DFT results

Formula, Space group, Case, Theory, Remark, Substitution energy [eV]
NbRh, #123, "Nb-site Re, 1 in 16", HSE06, doubtful, -0.3